Simulation summary

Q: What does r²SCAN give for Ag2ZrAl [#225]?
A: The atomic volume is 18.0 A^3/atom.

Task: estimate the r²SCAN result for BaHf2CuP4 [#63].
Answer: formation energy from the elements -1.06 eV atom⁻¹

Q: What does r²SCAN+U give for Ca2ScMoO6 [#14]?
A: The mean atoms-in-molecules (AIM) charge on Ca is 1.60 e, the mean atoms-in-molecules (AIM) charge on Sc is 2.09 e, the mean atoms-in-molecules (AIM) charge on Mo is 2.66 e and the mean atoms-in-molecules (AIM) charge on O is -1.33 e.

Q: What does r²SCAN give for NiZnAl4 [#141]?
A: The mean Ni Bader volume is 30.1 Å^3, the mean Zn Bader volume is 27.6 Å^3 and the mean Al Bader volume is 9.6 Å^3.

Task: estimate the r²SCAN result for Sc2Pt3Zn2 [#12].
Answer: volume-normalised absorption cross-section of a small spherical particle in water over 400–700 nm 21 μm²/μm³ and volume-normalised absorption cross-section of a small spherical particle in water over 700–1350 nm 5.4 μm²/μm³

Q: What does r²SCAN+rVV10 give for C18H10F12I2N2 [P-1]?
A: The mean C Bader volume is 8.5 Å^3, the mean H Bader volume is 6.5 Å^3, the mean N Bader volume is 14.8 Å^3, the mean I Bader volume is 43.9 Å^3 and the mean F Bader volume is 14.2 Å^3.

Task: estimate the r²SCAN result for Sc4SbPSe2 [#10].
Answer: NN Sc–P separation 2.65 Å, NN Sc–Se separation 2.72 Å and NN Sc–Sb separation 2.82 Å

Q: What does r²SCAN give for Ba3Zn2Si4 [C2/m]?
A: The occupation n_5p per Ba atom is 6.0, the band center ε_5p − EF of occupied Ba states is -13.70 eV, the occupation n_3d per Zn atom is 10, the band center ε_3d − EF of occupied Zn states is -7.54 eV, the occupation n_3p per Si atom is 3.7 and the band center ε_3p − EF of occupied Si states is -2.46 eV.

Q: What does r²SCAN give for Ba3Mg4Si4 [#71]?
A: The K0 is 46 GPa.

Q: What does r²SCAN+rVV10 shifted to the HSE06 gap give for PuBr2F [P63/mmc]?
A: The zero-frequency electronic refractive index is 1.87, the high-frequency dielectric constant is 3.51, the index of refraction at 589 nm is 1.92, the zero-frequency electronic birefringence Δn(0) is 0.028, the birefringence Δn at 589 nm is 0.046 and the Abbe number Vd is 22.

Task: estimate the r²SCAN result for Nd2NiGa12 [P4/nbm].
Answer: mean atoms-in-molecules (AIM) charge on Nd 1.44 e, mean atoms-in-molecules (AIM) charge on Ni -0.58 e and mean atoms-in-molecules (AIM) charge on Ga -0.19 e

Q: What does r²SCAN give for V2Si [#62]?
A: The absorptive part of the interband relative permittivity at 0.5 eV is 65, the absorptive part of the interband relative permittivity at 0.75 eV is 53, the absorptive part of the interband relative permittivity at 1 eV is 38, the absorptive part of the interband relative permittivity at 1.25 eV is 35, the absorptive part of the interband relative permittivity at 1.5 eV is 29 and the absorptive part of the interband relative permittivity at 2 eV is 27.